Calculated properties

a-SiO2 surface with OH coverage of 4.1 nm⁻², etch step (*O)SiCl3 + Cl2(g) → *OCl + SiCl4(g) (Cl2 breaking the last Si-O back bond; once the site has reacted with 2 HCl), site: Si, initial bonds: O 1.61 Å, Cl 2.01 Å, Cl 2.03 Å, Cl 2.04 Å, bond broken: 1.61 Å, cell area: 1.45 nm² by r²SCAN+rVV10 (remark: one patch of a glass that a learned potential made; one site of one small amorphous model; the surface is metastable, as it has a lower form) => computed pre-reaction bandgap of the thin slab with surface states 6.41 eV
slab of Si(111) whose top-layer atoms are each capped with one H, etch step Br2(g) → Br (on a further Si) + Br (on a further Si), with the surface's Si-Si parted, and Si-H formed (the first reaction of Br2 near the Ge-Si back bond of (*Si)GeBr3), lateral cell size: 1.15 nm² by HSE06-D3(BJ)//r²SCAN+rVV10 (remark: its k-points omit Γ, so the gap may be too wide) => computed pre-reaction bandgap of the thin slab with surface states 1.85 eV, pre-reaction highest occupied energy level of the slab with respect to vacuum -5.91 eV, pre-reaction lowest unoccupied energy level of the slab with respect to vacuum -4.06 eV, computed Eg of the thin slab at the TS, surface states included 1.43 eV, computed Eg of the thin slab with adsorbed products, surface states included 1.77 eV
H-saturated Si(001)-(2×1) with in-plane strain εxx = εyy = −1.5%, neutral In atom on Si's site, computational cell spanning 2.29 nm^2 by HSE06-D3(BJ)//r²SCAN+rVV10 (remark: its electronic state is in doubt; its k-points omit Γ, so the gap may be too wide) => computed gap of the thin slab with its surface states (with In in the fourth atomic layer (between the dimer rows)) 0.31 eV, highest occupied level of the slab (with In in the fourth atomic layer (between the dimer rows), relative to vacuum) -5.08 eV, lowest unoccupied level of the slab (with In in the fourth atomic layer (between the dimer rows), relative to vacuum) -4.78 eV, computed gap of the thin slab with its surface states (with In in the fourth atomic layer (under a dimer row)) 0.28 eV, highest occupied level of the slab (with In in the fourth atomic layer (under a dimer row), relative to vacuum) -5.07 eV, lowest unoccupied level of the slab (with In in the fourth atomic layer (under a dimer row), relative to vacuum) -4.79 eV
hydroxylated MgO(111), with 13.1 bridging OH per nm², reaction O-H* + Si2Cl6 → O-Si(SiCl3)Cl2* + HCl (first ligand exchange; SiCl3 = trichlorosilyl), computational cell spanning 0.91 nm^2 by HSE06-D3(BJ)//r²SCAN+rVV10 => computed pre-reaction bandgap of the thin slab with surface states included 3.84 eV, vacuum-aligned highest occupied eigenvalue of the initial slab -4.51 eV, lowest unoccupied energy level of the starting slab with respect to vacuum -0.67 eV, computed final-state band gap Eg of the thin slab (with surface states, without any gas-phase product) 3.83 eV, vacuum-aligned highest occupied eigenvalue of the slab in the final state without any gas-phase product -6.14 eV, post-reaction slab LUMO (vs. vacuum, any volatile product removed) -2.31 eV
hydroxylated monoclinic ZrO2(-111) surface bearing 4.5 bridging OH per nm², reaction O-H* + O-Zr(NEt2)3* → (O)2Zr(NEt2)2* + HNEt2 (later ligand exchange; following O-H* + Zr(NEt2)4 → O-Zr(NEt2)3* + HNEt2; the grafted Zr is bonded to two O of the surface), computational cell spanning 1.33 nm^2 by r²SCAN+rVV10 => computed pre-reaction bandgap of the thin slab with surface states included 2.98 eV, computed thin-slab Eg at the TS including surface states 3.05 eV
amorphous Si2N2O terminated with 1.7 NH2, 3.4 OH and 3.4 NH groups per nm², etch step (*N)(*O)2Si(NH2) + HCl(g) → (*N)(*O)SiCl(NH2) + *OH (HCl breaking the Si-O back bond), at the silicon atom that originally has 1.63 and 1.64 Å Si-O bonds and 1.71 and 1.72 Å Si-N bonds, losing the 1.63 Å bond, 1.18 nm² per cell by HSE06-D3(BJ)//r²SCAN+rVV10 (remark: one patch of a glass that a learned potential made; one site of one small amorphous model; the saddle covers only a later part of the step; the surface is metastable, as it has a lower form) => computed Eg of the thin slab at the TS, surface states included 5.32 eV
H-saturated Si(001)-(2×1) with in-plane strain εxx = εyy = −3.0%, neutral Al atom on Si's site, computational cell spanning 2.22 nm^2 by r²SCAN+rVV10 (remark: its k-points omit Γ, so the gap may be too wide) => computed Eg,slab (with surface states) for Al in the sixth layer 0.08 eV, computed gap of the thin slab with its surface states (with Al in the ninth atomic layer) 0.08 eV, computed gap of the thin slab with its surface states (with Al in the top atomic layer, without that site's H) 1.11 eV
Ge(111), with one H on each top Ge atom, etch step (*Ge)GeF3 + F2(g) → *GeF + GeF4(g) (F2 breaking the last Ge-Ge back bond; once the site has reacted with 2 HF), 1.25 nm² cell by HSE06-D3(BJ)//r²SCAN+rVV10 (remark: its k-points omit Γ, so the gap may be too wide; may include the relief of strain in an etched pit) => computed electronic gap of the thin product slab (surface states included, no gas-phase products present) 1.93 eV, vacuum-aligned highest occupied level of the product slab, free of gaseous products -5.06 eV, E_LUMO of the reacted slab (E_vac = 0, any gas product removed) -3.13 eV